Simulation summary

HSE06 on r²SCAN geometries run on amorphous InGaZnO4, O atom (bonded to 1 In, 1 Ga and 2 Zn; 2.73 Å from the defect) at interstitial H (charge -1; as H on metal; nearest metals Zn at 1.6 Å, Zn at 1.8 Å, In at 2.7 Å, In at 2.7 Å and Zn at 3.2 Å) (remark: such values missed their lab check; a learned potential made the glass; usually not the lowest form at this charge; includes a lasting rearrangement of the glass) finished: ¹⁷O quadrupolar coupling constant C_Q = 3.88 MHz
LAK on r²SCAN geometries run on amorphous In-Ga-Zn-O (In:Ga:Zn = 1:1:4), O atom (bonded to 2 Ga and 1 Zn; 3.11 Å from the defect) at interstitial H (charge -1; as H on metal; nearest metals Zn at 1.6 Å, Zn at 1.8 Å, In at 2.9 Å, Zn at 3.0 Å and In at 3.3 Å) (remark: such values missed their lab check; a learned potential made the glass; usually not the lowest form at this charge) finished: ¹⁷O quadrupolar coupling constant C_Q = 4.54 MHz